Boltzmann equation in the hybrid HSE06 gives BiSc$_{3}$S$_{6}$ [No. 11] (temperature: 300) an average κ$_{L}$ at 300 K (HSE06, BTE) of 1.66 W m⁻¹ K⁻¹, a smallest principal value of the HSE06 BTE lattice thermal conductivity tensor at 300 K of 1.02 W m⁻¹ K⁻¹, a HSE06 Boltzmann-transport lattice thermal conductivity anisotropy (highest/lowest direction) at 300 K of 2.48, an avg. phonon linewidth/frequency (300 K, BTE, HSE06) of 3.05 % and a proportion of lattice thermal conductivity due to interband phonon tunnelling at 300 K (Boltzmann transport, HSE06) of 23.86 %. r2SCAN+rVV10 gives In2(CN2)3 [R-3c] a bulk elastic modulus of 81 GPa. an optimally tuned hybrid (PBE-based) predicts that K$_{2}$Zn$_{3}$O$_{4}$ [No. 15] has a short-range HFX fraction α$_{SR}$ (tuned) of 26.3 % and a mean-square spread of the Wannier orbital chosen for optimal tuning of 1.07 Å². isotropic Eliashberg theory in r2SCAN predicts that HfZr$_{4}$O [No. 15] has an isotropic Eliashberg T$_{c}$ of 0.5 K. strained cells' levels (r2SCAN, without spin-orbit coupling) predicts that kesterite Ag2ZnGeS4 [I-4] has a CBM deformation potential E$_{def}$ of 5.5 eV. r2SCAN gives CaLaCrTiO6 [Pc] an atomic volume of 11.5 Å³/atom. r2SCAN predicts that Heusler Ni$_{2}$ZrIn has a bulk elastic modulus of 154 GPa. HSE06 gives InGaSe$_{3}$ [No. 169] a calculated E$_{g}$ (direct) of 2.33 eV. a fit to the RPA's screening (on r2SCAN's bands) gives AgZn$_{2}$AlSe$_{4}$ [No. 82] an inverse range of the dielectric screening of 1.22 Å⁻¹. HSE06+D3 gives HgZnGe2As4 [I-4] a calculated E$_{g}$ (direct) of 0.64 eV, a calculated band gap including spin-orbit coupling of 0.52 eV, a density ρ of 6.41 g/cm3 and an energy relative to competing phases of 24 meV atom⁻¹. r2SCAN+rVV10 predicts that SrCu$_{2}$GeS$_{4}$ [No. 121] has a density ρ of 4.31 g/cm3, an energy relative to competing phases of 45 meV atom⁻¹ and an E$_{coh}$ of 4.22 eV atom⁻¹. In experiments on SrCu2GeS4 (trigonal), the density is 4 g/cm³ (directly measured, not X-ray). HSE06 gives MnWO₄ [P2/c] (temperature: 300) (remark: without scattering by spins) a BTE-calculated κ$_{latt}$ in the direction of easiest heat flow at 300 K (DFT-HSE06) of 6.42 W m⁻¹ K⁻¹, a Tr(κ$_{L}$)/3 of the isotope-pure crystal at 300 K from the phonon Boltzmann equation with HSE06 of 4.41 W m⁻¹ K⁻¹, a lattice contribution to the a-axis thermal conductivity at 300 K (HSE06 + BTE) of 4.09 W m⁻¹ K⁻¹, a BTE-calculated LTC along the b axis at 300 K using HSE06 of 2.71 W m⁻¹ K⁻¹ and a HSE06 lattice thermal conductivity κ$_{lat}$ in the c direction at 300 K from the phonon Boltzmann equation of 6.38 W m⁻¹ K⁻¹. r2SCAN+rVV10 predicts that spinel ZnSc$_{2}$O$_{4}$ has a G of 80 GPa and an E-modulus of 207 GPa. r2SCAN gives BaRhIn$_{4}$ [No. 51] a bulk elastic modulus of 51 GPa. r2SCAN+rVV10 predicts that a (011)-oriented Ag$_{2}$HgGeTeSe$_{3}$ surface [No. 1] (remark: perhaps lowered by a distortion) has a surface energy of 0.40 J/m^2. r2SCAN+rVV10 predicts that AgInSeS [No. 24] has an atomic volume of 25.8 Å³/atom. ensemble Monte Carlo (on r2SCAN's valleys corrected by HSE06) predicts that Y$_{2}$TeSe$_{2}$ [No. 71] has a (v$_{peak}$ − v$_{d}$(2E_peak))/v$_{peak}$ for electrons of 10 %, an electron peak velocity v$_{peak}$ of 0.70 10⁷ cm/s, a field strength at which the electron drift velocity rises to 90% of its maximum of 59 kV/cm, a Monte Carlo electron mobility along the field of 140 cm² V⁻¹ s⁻¹, an electron ⟨E⟩ at 100 kV/cm of 0.156 eV and a mean electron velocity over the first 50 nm of travel (E = 100 kV/cm) of 0.85 10⁷ cm/s. r2SCAN predicts that a (211)-oriented cubic SrMoO$_{3}$ surface [No. 221] has a work function of 3.69 eV. r2SCAN predicts that Mg$_{3}$Hg$_{2}$Se$_{5}$ [No. 5] has a maximum thickness-extensional electromechanical coupling k_t² of 1.0 %, a maximum longitudinal piezoelectric coefficient d$_{33}$ of 6.0 pC/N, a maximum longitudinal piezoelectric stress coefficient of 0.27 C/m2, a largest thin-film transverse piezoelectric coefficient e31,f of 0.26 C/m2, a maximum longitudinal piezoelectric voltage coefficient of 60.4 mV m/N and a highest thin-film figure of merit for energy harvesting (e31,f²/ε) of 0.7 GPa. isotropic Eliashberg theory in r2SCAN gives ScS [P63/mmc] a r2SCAN superconducting transition temperature from isotropic Eliashberg theory including any spin-orbit correction of 0.0 K. r2SCAN gives Mg$_{3}$AlSbO$_{7}$ [No. 107] an atomic volume of 11.2 Å³/atom. r2SCAN predicts that CsCl-type InTe has a magnetization M of 0.00 Bohr magnetons per atom. r2SCAN predicts that SrMg$_{2}$Zn$_{4}$ [No. 71] has an atomic volume of 20.9 Å³/atom. r2SCAN with independent particles and HSE06's gap predicts that Ba$_{2}$WO$_{5}$ [No. 62] has a constringence of 29.8, a difference in optical absorption threshold between polarizations of 0.09 eV, a high-frequency dielectric constant ε$_{∞}$ in the independent-particle approximation of 4.24, a maximum theoretical power conversion efficiency (PCE) of a solar absorber layer 500 nm thick of 0.0 % and an optical absorption coefficient α at 589 nm of 0.00 per μm.